Computed values

amorphous 1:4:1 indium-gallium-zinc oxide, metal with a share of the trapped electrons at interstitial H (charge -1; with two electrons trapped on metals) by r2SCAN ΔSCF (remark: not checked against measurements; a learned potential made the glass; some sites may ionize in a larger cell; most sites include a lasting rearrangement of the glass; most sites are probably less stable than at charge +1) => intersite spread in the chemical shift of the Ga 2p photoelectron binding energy (1σ, restricted to the 17 sites where that atom is Ga) 0.32 eV
interstitial oxygen near the interface between amorphous SiO₂ and monolayer MoS₂, 0.2 Å into the monolayer MoS2 from interface 1, bonded to 1 S at charge 0, bonded to 1 S at charge -2 by HSE06+D3(BJ) (remark: one site in one model; a charge may be bound only by the small cell) => net spin moment of the cell at charge -1 1 μ_B, d(O–S), shortest bond of the O atom, q = -1 1.485 angstrom, IAO atomic charge of O for the defect in charge state -1 -0.87 e, max. Hirshfeld spin per atom (Mo, q = -1) 0.41 μ_B
H diffusion along the coincidence interface of Mo(110) with TiN(001), surface cell ratio 12:10, misorientation 26.2°, ε1 = -1.9% and ε2 = -4.1% in TiN by RPBE (remark: the same calculation in r2SCAN missed its lab check; an idealized interface) => segregation energy relative to the most stable site in bulk Mo (negative = favourable) -0.89 eV
gas-phase dissociative electron attachment e⁻ + Hf(SiCl3)(NMe2)3 → Hf(NMe2)3 + SiCl3⁻ by ωB97M-V//ωB97X-D3(BJ) (remark: not checked against measurements) => reaction threshold energy from thermochemistry at 0 K 0.64 eV
interstitial H in amorphous In-Ga-Zn oxide (In:Ga:Zn = 2:1:1), 171-atom sample no. 6 by r2SCAN + transition-state theory (remark: a learned potential made the glass; not checked against measurements) => ratio of proton to deuteron diffusion coefficients at 100 °C 2.4, ratio of proton to deuteron diffusion coefficients at 200 °C 2.0, ratio of proton to deuteron diffusion coefficients at 300 °C 1.8
HfO2 (Pca21), Ta on Hf's site next to interstitial H, charge -3, C1 symmetry, local vibrational mode: the 2nd highest of 3 by DFT-r2SCAN => fraction of the mode's kinetic energy localized on the defect's H atom 0.97
Si(111), with one OH on each top Si atom, etch step (*Si)3Si(OH) + HF(g) + HF(g) → (*Si)2SiF(OH) + *SiH + HF(g) (HF breaking the Si-Si back bond, with a second HF as the proton's relay), 1.15 nm² cell by HSE06-D3(BJ)//r2SCAN+rVV10 with a ωB97M-V cluster correction (remark: r2SCAN+rVV10 missed its lab check on barriers) => activation energy Ea with respect to the adsorbed reactant state 2.32 eV, saddle-point energy relative to the separated-reactant asymptote 0.83 eV, Ea,rev (from adsorbed products) 1.88 eV
bare Rh(111) surface, band of the scissor of CH2 bonded to C and Zn (one mode per cell) at the reacting site after the step ZnEt2 → ZnEt* + Et*, cell covering 1.0 square nanometres by rev-vdW-DF2 (remark: not checked against measurements; the product may have lower forms) => IIR per cell (E ⊥ surface) 0.3 km/mol
amorphous Al₂O₃ surface at a coverage of 7.2 OH per nm², Mo atom (in a molecule with no bond to the surface; bonded to 12 C) of intact adsorbed Mo(C6H6)2, coverage 0.90 × 10¹⁴ cm⁻² by r2SCAN on r2SCAN+rVV10 geometries (remark: one small patch, and a learned potential made the glass; the surface is metastable, as it has a lower form) => ground-state QTAIM charge of Mo 1.00 e, Bader charge of Mo with the core hole (hole charge included) 0.84 e, adsorbate's uptake of Bader electrons in response to core ionisation (overstates the charge transfer) 0.07
wurtzite aluminium nitride, nearest-neighbor Hf(Al)–Ti(Al) pair, charge +1, spin 1/2, about Cs symmetry, nucleus: N with 3 Al at 1.88 to 1.93 Å, 1 Ti at 2.04 Å and 1 Hf at 2.90 Å, 2.04 Å from the atom with the most spin by DFT-HSE06 => Np↑ − Np↓ in the atom's PAW sphere 0.010 electrons
glassy In₂O₃, H atom (of a hydroxyl; nearest O at 0.968 and 2.20 Å; its O has In at 2.08 Å (which has 4 O), In at 2.31 Å (5 O)) at interstitial H (charge -1; as a hydroxyl; nearest metals In at 2.7 Å, In at 2.8 Å, In at 2.9 Å, In at 3.2 Å and In at 3.7 Å) by DFT-r2SCAN (remark: such values missed their lab check, which had only other elements; a learned potential made the glass; metals trap two of the electrons, and in HSE06 such forms are almost never as stable as charge +1) => C_Q(²H) 0.291 MHz, electric field gradient asymmetry parameter 0.02
decomposition of adsorbed CCCHCO to adsorbed CHCC and adsorbed CO on the Ir(100) surface by RPBE//rev-vdW-DF2 => Ea from the adsorbed reactant 0.82 eV
cubic ruthenium monosilicide (RuSi) (Pm3̄m), under [210] uniaxial tensile stress by DFT-r2SCAN (remark: not checked against measurements; in r2SCAN an instability sets in before the peak) => engineering strain corresponding to the ideal tensile strength 20 %
low quartz (silicon(IV) oxide), nearest-neighbor B(Si)–S(O) pair, charge 0, spin 1/2, about C1 symmetry, nucleus: Si with 3 O at 1.61 Å and 1 S at 2.09 Å, 2.09 Å from the atom with the most spin by DFT-HSE06 (remark: the isotropic part lacks core polarization) => smallest-magnitude principal value of the ²⁹Si hyperfine tensor 27.1 MHz, ²⁹Si principal hyperfine coupling constant (intermediate in magnitude) 28.2 MHz, silicon-29 hyperfine interaction along the principal axis of strongest coupling 28.9 MHz
rhombohedral IGZO (ZnInGaO₄) (R3m), As(O), direction-averaged, ordered crystal model, O site in a 1 Ga/3 Zn coordination shell, defect charge q = -1, N_def = 1×10^20 cm^-3, phonon-electron scattering omitted by PBEsol (partly with r2SCAN force constants) + T-matrix and Boltzmann transport (remark: the same calculation in r2SCAN missed its lab check on dopants that give free carriers; the defect's scattering is probably a little low; the change in the bonds probably reaches beyond the atoms calculated; the real, disordered material conducts heat much less well) => LTC at 300 K with a 20 nm boundary MFP 4.36 W/m·K, LTC at 300 K with a 100 nm boundary MFP 6.80 W/m·K, LTC at 300 K with a 1000 nm boundary MFP 10.8 W/m·K
surface-hydroxylated m-ZrO₂(1̄11) (4.5 OH_br/nm²), N atom (in C4H13N2Si; bonded to 2 C and Si) of the adsorbed product of the step O-H* + SiH(NMe2)3 → O-SiH(NMe2)2* + HNMe2, coverage 0.75 × 10¹⁴ cm⁻² by HSE06 ΔSCF on r2SCAN+rVV10 geometries (remark: not checked against measurements; the product may have lower forms) => EB(N 1s) − EB(N 1s, N bonded to 2 C and Si in gas-phase SiH(NMe2)3) -0.18 eV